Computed values

DFT-r2SCAN run on ordered MgTe0.5S2.5 in No. 15 finished: cell parameter a = 12.09 angstrom, unit-cell edge length b = 6.686 angstrom, unit cell dimension c = 8.870 angstrom, crystal density = 3.188 g/cm³, mean nearest-neighbour distance = 2.397 angstrom, cell angle beta (conventional cell) = 102.1 degrees
DFT-r2SCAN run on CaPt2Ga2 in No. 129 finished: cell parameter a = 4.133 angstrom, unit cell dimension c = 10.86 angstrom
DFT-PBEsol run on GdNiAl in No. 189, Lu_Gd, 1 out of 9 finished: cell parameter a = 6.823 angstrom, unit cell dimension c = 3.936 angstrom, average distance from the dopant site to its 11 nearest neighbors = 2.977 angstrom, ΔV/V (per-atom volumes) = -0.642 %
DFT-PBEsol run on MnPd5Bi in No. 123 finished: cell parameter a = 3.913 angstrom, unit cell dimension c = 7.663 angstrom